When the aqueous cleavage of the P-O bond of [PH(O)2-OCH2CH3]⁻ by OH⁻ (3 further explicit waters, etchant at 1 mol/L, associative path) is calculated with DLPNO-CCSD(T)/CBS//B3LYP-D4 plus ωB97M-V/SMD solvation (remark: this method missed its lab check; the change with temperature is unreliable; continuum solvation is poor at so high a charge), the log10 k (Eyring, per bond, k in s⁻¹, 80 °C, 1 M etchant) is -7.3.

When polar orthorhombic (Pca21) ZrO2 with Ti on 6.25% of the cation sites ((001) film at +3% biaxial strain, one quasi-random Zr30Ti2O64 cell, uniform polarization reversal with oxygen crossing the cation planes, through Pbcm) is calculated with HSE06 on r2SCAN+rVV10 geometries (remark: not checked against measurements), the switching barrier Eb is 211.5 meV per formula unit.

We ran r2SCAN+rVV10 on the reaction In(CH3)3(g) → In(CH3)2* + CH3* (dissociative adsorption; In(CH3)2 goes to the N atom and CH3 to the Al atom) at two top atoms that surface each other across a trough (bare Al and bare N) on adsorbate-free AlN(10-10) (1.23 nm² cell) and found that its In-N internuclear distance across the new bond in the optimized product structure is 2.38 angstrom and its C-Al internuclear distance across the new bond in the optimized product structure is 2.00 angstrom.

We ran DLPNO-CCSD(T)/CBS//B3LYP-D4 plus ωB97M-V/SMD solvation on the aqueous cleavage of the Si-F bond of Si(SiH3)3-F (a cluster model of silicon after a halogen's etch) by HO2⁻ (keeping its O-O bond) (3 further explicit waters, etchant at 1 mol/L, associative path) (remark: this method missed its lab check) and found that its largest free energy barrier at 25 °C measured from the reactants or any preceding on- or off-pathway minimum is 40.2 kJ mol⁻¹ and its log10 k (Eyring, per bond, k in s⁻¹, 25 °C, 1 M etchant) is 5.8.

We ran DFT (r2SCAN) on the N_C–P_Si complex in 4H-SiC (in its lowest form at each charge) (remark: the pair may not be bound; not checked against measurements) and found that its lowest principal value of the force dipole tensor at defect charge q = +2, Fermi level at the top of the valence band (positive when it dilates the crystal) is -12.5 eV, its middle eigenvalue of the elastic dipole tensor, charge state +2, EF at the valence band maximum (positive for lattice expansion) is -3.2 eV and its P_max(q = +2, EF = E_VBM), largest eigenvalue of the elastic dipole tensor (positive = expansion) is -3.2 eV.

When a cluster of 5 Pt atoms on the bare ZrN(100) surface (lowest form found, unreacted with the surface) is calculated with DFT-PBEsol (remark: the same calculation in r2SCAN+rVV10 missed its lab check; a larger cell may hold a lower, longer shape), the binding energy per atom relative to isolated adatoms (positive = bound) is 0.61 eV, the detachment energy of one atom to an isolated adatom is 0.78 eV, the E_form per atom (vs. bulk metal) is 0.61 eV and the fragmentation energy into adsorbed clusters of 3 and 2 atoms is 1.28 eV.

When gaseous MoCl2Br2 (name: dibromodichloromolybdenum) is calculated with binary-encounter-Bethe (BEB) theory on Hartree-Fock orbitals with an ωB97M-V threshold (remark: not checked against measurements; Hartree-Fock's electronic state may differ from DFT's), the maximum total electron-impact ionization cross section is 17.4 Å² and the energy of the electron-impact ionisation cross-section maximum is 69 eV.

When polar orthorhombic (Pca21) Hf0.5Zr0.5O2 ((101) film at -3% biaxial strain, one quasi-random Hf16Zr16O64 cell, single domain, axis 1 the long one and 3 along the polarization as counted from fluorite) is calculated with r2SCAN+rVV10 (remark: not checked against measurements), the elastic modulus C44 is 101 GPa, the elastic modulus C55 is 105 GPa and the elastic modulus C66 is 152 GPa.

When gaseous B(OEt)2 (name: diethoxoboron) is calculated with binary-encounter-Bethe (BEB) theory on Hartree-Fock orbitals with an ωB97M-V threshold (remark: not checked against measurements), the total electron-impact ionization cross section at 8 eV is 0.0407 Å², the total electron-impact ionization cross section at 10 eV is 0.283 Å², the total electron-impact ionization cross section at 12 eV is 0.501 Å², the total electron-impact ionization cross section at 15 eV is 1.34 Å², the total electron-impact ionization cross section at 20 eV is 4.17 Å² and the total electron-impact ionization cross section at 30 eV is 9.03 Å².

We ran DFT-PBEsol on the band of the scissor of NH2 bonded to Si (2 modes per cell) at the reacting site before the step N-H* + SiMe3Cl → N-SiMe3* + HCl on β-Si₃N₄(0001) with NH₂ and NH coverages of 6.0 and 6.0 nm⁻² (1.5 nm² cell) (remark: not checked against measurements; rough, from few k-points) and found that its IR intensity per cell summed over both in-plane directions is 24 km/mol.

We ran DFT (r2SCAN) on the Al_Ga–V_O complex in InGaZnO₄ in P2/m (Ga and Zn ordered in rows, charge +2, C1 symmetry, local vibrational mode: the highest of 4, mainly a stretch of O-Al) (remark: its lab check passed, but had no case like this; the structure may be metastable in r2SCAN) and found that its change in harmonic vibrational frequency on ¹⁸O labelling of one ¹⁶O lying 1.73 Å from the Al of the defect is -24.3 cm⁻¹.

We ran PBEsol (partly with r2SCAN force constants) + T-matrix and Boltzmann transport on Ni_Sn in tetragonal rutile SnO₂ (neutral, averaged over directions) (remark: the same calculation in r2SCAN missed its lab check) and found that its lattice heat conductivity for 1 × 10¹⁷ defects per cubic centimetre at 300 K is 38.4 W/mK, its κ_lat(300 K) at a defect concentration of 1×10¹⁸ cm⁻³ is 38.3 W/mK, its lattice thermal conductivity at 300 K for a defect concentration of 1 × 10¹⁹ cm⁻³ is 37.4 W/mK, its 300 K lattice thermal conductivity at a defect density of 1E20 cm-3 is 31.4 W/mK and its lattice thermal conductivity (LTC) with 1 × 10^21 defects/cm^3 at T = 300 K is 17.5 W/mK.

When Pt_Hf in HfZrO₄ in Pc (polar orthorhombic phase, Hf and Zr in alternate (001) planes, charge 0, atom: O with 1 Pt at 2.00 Å and 2 Zr at 2.04 to 2.21 Å, 2.0 Å from the defect) is calculated with HSE06 ΔSCF on r2SCAN geometries (remark: such values missed their lab check), the O 1s BE shift referenced to the same crystallographic site in the pristine host is 0.50 eV and the O 1s BE shift referenced to the mean over O sites in the pristine host is 0.26 eV.

When the gas-phase electron-impact dissociative ionization CF₃CH₂CH₃ + e⁻ → F⁺ + CH₃CH₂CF₂ + 2e⁻ (parent molecule: 1,1,1-trifluoropropane) is calculated with ωB97M-V//ωB97X-D3(BJ), the thermodynamic threshold (T = 0 K) is 22.92 eV.

We ran harmonic transition-state theory on r2SCAN+rVV10//rev-vdW-DF2 on the reaction Ti(N(CH3)2)2Cl2* + AlH(CH3)2* → Ti(N(CH3)2)2Cl* + AlH(CH3)2Cl* on Al-terminated Al3Ti(110) (remark: the same calculation in rev-vdW-DF2 missed its lab check on barriers; may include the slab's own magnetism; the program warned about an electronic state) and found that its log10 k_fwd (s⁻¹ per site, unit coverages) at 200 °C is 6.3, its log10 k_fwd (s⁻¹ per site, unit coverages) at 300 °C is 7.5, its log10 k_fwd (s⁻¹ per site, unit coverages) at 400 °C is 8.4 and its log10 of the reverse rate constant in s⁻¹ at 300 °C, per site at unit coverages is 6.3.

We ran LC-ωPBE-D3(BJ)/SMD//B3LYP-D4 on the reaction HF + Si(OH)₂(NH₂)(NHSiH₃) → SiH₃(NH₂) + SiF(OH)₂(NH₂) in aqueous solution (undissociated molecules at 1 mol/L in pure water, no explicit solvent) (remark: checked against only a few measurements; the continuum hydrates HF too weakly) and found that its ΔG of reaction (25 °C) is -72.1 kJ mol⁻¹.

When w-ZnO:Sr with Sr at 25% of cation sites (stress-free, one quasi-random Zn36Sr12O48 cell) is calculated with r2SCAN+rVV10, the V per cation is 26.70 Å^3, the c/a ratio is 1.577 and the mean u parameter is 0.3868.

We ran LAK on r2SCAN geometries on an O atom (bonded to 2 In and 1 Zn at 2.00 to 2.14 Å) in amorphous indium zinc oxide with an atomic In:Zn ratio of 1:1 (defect-free, quenched sample 4) (remark: such values missed their lab check; a learned potential made the glass) and found that its ¹⁷O quadrupole coupling C_Q (eQV_zz/h) is 4.36 MHz.

When P42/nmc-phase Hf₀.₅Zr₀.₅O₂ whose cation sites are 3.12% Zn and whose O sites are 1.56% vacant, the vacancies compensating the dopant (clamped to the polar phase's (001) plane at 0% biaxial strain, in its own lowest orientation, one quasi-random Zr16Hf15ZnO63 cell) is calculated with DFT (r2SCAN) (remark: the same calculation in r2SCAN+rVV10 missed its lab check; the tetragonal cell is distorted, and is tetragonal only on average), the average low-frequency dielectric constant at constant strain is 39.9, the strain-clamped static relative permittivity normal to the film, fourfold axis perpendicular to the film normal is 52.0, the smallest principal value of εr^S (static) is 19.6, the intermediate principal static dielectric constant at constant strain is 47.4 and the largest principal static εr at constant strain is 52.5.

We ran DFT (r2SCAN) on an In atom (bonded to 5 O; 3.31 Å from the defect) at interstitial H (charge -1; as a hydroxyl; nearest metals In at 2.7 Å, In at 2.7 Å, Ga at 2.9 Å, In at 3.0 Å and In at 3.0 Å) in amorphous indium gallium oxide with an atomic In:Ga ratio of 1:1 (remark: not checked against measurements; a learned potential made the glass; metals trap two of the electrons, and in HSE06 such forms are almost never as stable as charge +1; without the cell's charged background, about 0.2 eV higher per unit of positive charge; with the core hole its sign may differ) and found that its ΔEB(In 1s, initial state) with respect to the pristine-film In average is -0.20 eV and its initial-state In 1s core-level binding energy shift relative to the same atom in the defect-free structure is -0.11 eV.

We ran r2SCAN+rVV10 on an isolated Mo adatom on a pseudomorphic Au monolayer on Ru(0001) (remark: this method missed its lab check on metal adatoms; the added element's arrangement is assumed) and found that its E_ads (vs. isolated atom, negative = bound) is -2.236 eV.

We ran r2SCAN+rVV10 on a cluster of 6 Mo atoms on the bare RuO₂(110) surface (lowest form found, unreacted with the surface) (remark: this method missed its lab check; a larger cell may hold a lower, longer shape; rests on an intact structure that is metastable against reacting with the surface; the slab's magnetism may be an artefact; the heaped form may be barely stable, or a saddle) and found that its binding energy per atom relative to isolated adatoms (positive = bound) is 0.83 eV, its detachment energy of one atom to an isolated adatom is -0.03 eV, its E_form per atom (vs. bulk metal) is 0.86 eV, its mean adsorption energy per atom relative to free atoms (positive = exothermic) is 5.12 eV and its fragmentation energy into adsorbed clusters of 3 and 3 atoms is -0.50 eV.

We ran LDA + Landauer transport on the (032) twinning boundary of C54 TiSi₂ (with a the shortest axis and c the longest) (remark: the same calculation in r2SCAN missed its lab check on pure metals' clean boundaries; its magnetic state is unsure) and found that its spin-up resistance-area product is 3.57 fΩ m² and its spin-down RA product is 3.57 fΩ m².

When the reaction HI* → H* + I* on N/Ti-terminated TiN(100) is calculated with RPBE//rev-vdW-DF2 (remark: the saddle is mainly another motion than the bond's breaking), the activation energy (Ea) relative to the adsorbed reactant state is 0.04 eV and the energy of the activated complex relative to the reactant in the gas phase is 0.11 eV.

When an individual Cu adatom on Cu(100) with a 25% monolayer coverage of S is calculated with r2SCAN+rVV10 (remark: not checked against measurements; the added element's arrangement is assumed), the ΔE_hop, easy direction is 0.808 eV.

We ran hybrid DFT (HSE06) on w-ZnO:Be with Be at 33.3% of cation sites (stress-free, one quasi-random Zn32Be16O48 cell) (remark: not checked against measurements) and found that its ε⊥(0) relative to c at fixed strain is 8.40 and its static dielectric constant along c at fixed strain is 10.14.

When gaseous HfCl(OH) (name: chloro(hydroxo)hafnium) is calculated with binary-encounter-Bethe (BEB) theory on Hartree-Fock orbitals with an ωB97M-V threshold (remark: not checked against measurements; Hartree-Fock's electronic state may differ from DFT's; the spin-orbit correction may lower a closed shell slightly too much), the maximum total electron-impact ionization cross section is 9.76 Å² and the energy of the electron-impact ionisation cross-section maximum is 66 eV.

When V_Ni in NiSi in Pnma is calculated with r2SCAN + transition-state theory with r2SCAN vibrations (remark: this method missed its lab check on diffusion in compounds; a lower path may exist), the log₁₀ of the defect's own diffusivity parallel to c (cm²/s, not multiplied by defect concentration) at 300 °C is -22.3.

We ran scalar-relativistic r2SCAN on an isolated system of one neutral molybdenum atom and one neutral barium atom (lowest electronic state found, spin-unrestricted) and found that its N↑ − N↓ at 1.4 Å separation is 2 and its N↑ − N↓ at 2.2 Å separation is 4.

We ran r2SCAN+rVV10 on the reaction Ga(CH3)3(g) → Ga(CH3)2* + CH3* (dissociative adsorption; Ga(CH3)2 goes to the N rest atom and CH3 to the Ga adatom) at an adatom and the nearest rest atom (bare Ga and bare N) on clean GaN(000-1)-(2×2) surface with Ga adatoms (1.05 nm² cell) (remark: not checked against measurements) and found that its E_ads of the unreacted molecule (negative = bound) is -2.26 eV and its energy of the product relative to the separated reactants is -3.50 eV.

When an O vacancy with added 2 H (charge +2; 0.9 Å into the amorphous InGa3Zn2O8 from the interface; nearest its centre are O at 1.7 Å, H at 1.8 Å and O at 1.8 Å) in a stack of a-Al₂O₃ on a-InGa₃Zn₂O₈ is calculated with PBEsol on HSE06 geometries (remark: atoms' shifts narrowly missed their lab check; one small model of the interface; includes a wider rearrangement of the stack), the defect-induced initial-state ΔEB(Ga 2p) for one atom at a distance of 2.9 Å from the defect center is 0.39 eV, the defect-induced initial-state ΔEB(O 1s) for one atom at a distance of 3.1 Å from the defect center is -0.04 eV, the defect-induced initial-state ΔEB(O 1s) for one atom at a distance of 3.3 Å from the defect center is 0.67 eV, the defect-induced initial-state ΔEB(Ga 2p) for one atom at a distance of 3.4 Å from the defect center is -0.23 eV, the defect-induced initial-state ΔEB(O 1s) for one atom at a distance of 3.4 Å from the defect center is 0.21 eV and the defect-induced initial-state ΔEB(O 1s) for one atom at a distance of 3.6 Å from the defect center is 0.16 eV.

When the reaction [C7H17NO2Si]H* + Hf(NMe2)4 → [C7H17NO2Si]Hf(NMe2)3* + HNMe2 (Hf(NMe2)4 = tetrakis(dimethylamido)hafnium) at a full inhibitor layer of (3-aminopropyl)triethoxysilane (bound by APTES + H* → SiC7H18NO2* + C2H6O; 1.4 per nm²), less one molecule per cell, on amorphous SiO₂ film surface with an areal OH density of 4.1/nm² (1.45 nm² cell) is calculated with optB88-vdW//r2SCAN+rVV10 (remark: not checked against measurements; one patch of a glass that a learned potential made; the slab has a lower form), the saddle-point energy relative to the isolated reactants is -0.49 eV.